hybrid DFT (HSE06) run on cubic GaP, defect pair of Si substituting for Ga and a Ga vacancy (Si_Ga–V_Ga), charge +1, spin 3/2, about Cs symmetry, nucleus: P with 3 Ga at 2.34 to 2.37 Å, 3.92 Å from the atom with the most spin, mean of 2 alike (remark: the ground state is unsure; the isotropic part lacks core polarization) finished: eigenvalue of A(³¹P) closest to zero = 65.6 MHz, ³¹P A-tensor principal component of second-largest magnitude = 65.9 MHz, largest-magnitude principal value of the ³¹P hyperfine tensor = 270 MHz
hybrid DFT (HSE06) run on zircon-type ZrSiO4, defect pair of P substituting for Si and P substituting for Si (P_Si–P_Si), charge +1, spin 1/2, about Cs symmetry, nucleus: P with 4 O at 1.52 to 1.55 Å, part of the defect, 3.7 Å from the atom with the most spin (remark: this charge is never the stable one; the isotropic part lacks core polarization) finished: eigenvalue of A(³¹P) closest to zero = -0.43 MHz, ³¹P A-tensor principal component of second-largest magnitude = -1.89 MHz, largest-magnitude principal value of the ³¹P hyperfine tensor = 6.83 MHz